Compound	System	Method	Remark	Isotropic ⁶⁷Zn hyperfine coupling [MHz]	Principal ⁶⁷Zn hyperfine value (smallest in size) [MHz]	Principal ⁶⁷Zn hyperfine value (middle in size) [MHz]	Principal ⁶⁷Zn hyperfine value (largest in size) [MHz]
amorphous GaZnO_x (Ga/Zn = 1/1)	Zn atom (neighbours O at 1.93, 1.95 and 1.99 Å; nearest metal Zn at 2.89 Å; 1.74 Å from the defect) at an O vacancy with one H 3.2 Å away (charge 0; as H on metal; the missing O was bonded to 2 Ga and 1 Zn; the metals nearest to the vacant site are Ga at 1.6 Å, Zn at 1.7 Å, Zn at 2.6 Å, Ga at 3.1 Å and Ga at 3.2 Å)	HSE06 on r2SCAN geometries	not checked against measurements; a learned potential made the glass; the isotropic part lacks core polarization; this form is never the stable one in HSE06	120	110	113	137
reduced-density amorphous InGaZnO4 (ρ = 4.75 g cm⁻³)	Zn atom (neighbours O at 1.83, 1.85 and 2.40 Å; nearest metal In at 2.80 Å; 2.42 Å from the defect) at an O vacancy holding one H (charge 0; as H on metal; the missing O was bonded to 2 In and 1 Zn; nearest metals In at 1.6 Å, Zn at 2.4 Å, In at 2.4 Å, Ga at 3.0 Å and In at 3.7 Å)	r2SCAN meta-GGA	not checked against measurements; a learned potential made the glass; it may ionize in a larger cell; the isotropic part lacks core polarization; this form is never the stable one in HSE06	125	112	121	143
amorphous Ga-Zn oxide (Ga:Zn = 1:5)	Zn atom (neighbours O at 1.88, 1.99 and 2.01 Å; nearest metal Ga at 2.70 Å; 1.94 Å from the defect) at an O vacancy with one H 3.4 Å away (charge 0; as H on metal; the missing O was bonded to 1 Ga and 3 Zn; the metals nearest to the vacant site are Ga at 1.6 Å, Zn at 1.9 Å, Zn at 2.4 Å, Zn at 2.5 Å and Zn at 3.3 Å)	HSE06 on r2SCAN geometries	not checked against measurements; a learned potential made the glass; the structure isn't a minimum in HSE06; the isotropic part lacks core polarization; this form is never the stable one in HSE06	139	127	130	159
amorphous In-Ga-Zn oxide (In:Ga:Zn = 1:1:2)	Zn atom (neighbours O at 1.93, 1.96, 2.01 and 2.01 Å; nearest metal Zn at 2.68 Å; 3.13 Å from the defect) at an O vacancy holding one H (charge 0; as H on metal; the missing O was bonded to 1 In and 2 Zn; nearest metals Zn at 1.7 Å, Zn at 2.0 Å, In at 2.3 Å, Zn at 3.0 Å and Zn at 3.1 Å)	HSE06 on r2SCAN geometries	not checked against measurements; a learned potential made the glass; the isotropic part lacks core polarization; this form is never the stable one in HSE06	3.9	3.4	3.6	4.8
amorphous In-Ga-Zn oxide (In:Ga:Zn = 5:1:6)	Zn atom (neighbours O at 1.98, 1.99 and 2.04 Å; H at 1.72 Å; nearest metal Zn at 2.95 Å; 1.72 Å from the defect) at an O vacancy holding one H (charge 0; as H on metal; the missing O was bonded to 1 In, 1 Ga and 2 Zn; nearest metals Ga at 1.6 Å, In at 2.0 Å, Zn at 2.6 Å, Zn at 2.7 Å and Zn at 2.7 Å)	r2SCAN meta-GGA	not checked against measurements; a learned potential made the glass; it may ionize in a larger cell; the isotropic part lacks core polarization; this form is never the stable one in HSE06	31.8	29.2	29.5	36.6
amorphous oxide with a metal composition of In:Ga:Zn = 2:3:1	Zn atom (neighbours O at 1.88, 1.91, 2.09 and 2.18 Å; nearest metal Ga at 2.90 Å; 5.64 Å from the defect) at an O vacancy with one H 6.0 Å away (charge 0; as H on metal; the missing O was bonded to 1 In and 2 Ga; the metals nearest to the vacant site are In at 2.0 Å, Zn at 2.2 Å, Ga at 2.5 Å, Ga at 3.0 Å and In at 3.1 Å)	LAK on r2SCAN geometries	not checked against measurements; a learned potential made the glass; the isotropic part lacks core polarization; this form is never the stable one in HSE06	22.3	11.4	20.6	35.1
amorphous GaZnO_x (Ga/Zn = 1/2)	Zn atom (neighbours O at 1.88, 1.98 and 2.20 Å; H at 1.94 Å; nearest metal Zn at 2.59 Å; 1.68 Å from the defect) at an O vacancy holding one H (charge 0; as H on metal; the missing O was bonded to 1 Ga and 3 Zn; nearest metals Zn at 1.7 Å, Zn at 2.0 Å, Zn at 2.1 Å, Ga at 2.2 Å and Zn at 3.3 Å)	LAK on r2SCAN geometries	not checked against measurements; a learned potential made the glass; the isotropic part lacks core polarization; this form is never the stable one in HSE06	109	99.0	106	121
amorphous oxide with a metal composition of In:Ga:Zn = 4:2:3	Zn atom (neighbours O at 1.89, 1.95, 2.03 and 2.06 Å; nearest metal Zn at 2.67 Å; 4.77 Å from the defect) at an O vacancy holding one H (charge 0; as H on metal; the missing O was bonded to 2 In and 1 Zn; nearest metals Zn at 1.8 Å, In at 1.8 Å, In at 3.3 Å, Ga at 3.5 Å and In at 3.5 Å)	LAK on r2SCAN geometries	not checked against measurements; a learned potential made the glass; it may ionize in a larger cell; the isotropic part lacks core polarization; this form is never the stable one in HSE06	-5.2	-2.1	-4.8	-8.8
amorphous oxide with a metal composition of In:Ga:Zn = 1:1:4	Zn atom (neighbours O at 1.93, 1.96 and 2.01 Å; H at 1.75 Å; nearest metal Ga at 2.94 Å; 1.75 Å from the defect) at an O vacancy holding one H (charge 0; as H on metal; the missing O was bonded to 1 Ga and 2 Zn; nearest metals Ga at 1.9 Å, Zn at 2.0 Å, Zn at 2.3 Å, In at 2.8 Å and Zn at 3.5 Å)	HSE06 on r2SCAN geometries	not checked against measurements; a learned potential made the glass; it may ionize in a larger cell; the isotropic part lacks core polarization; this form is never the stable one in HSE06	8.5	7.6	8.1	9.9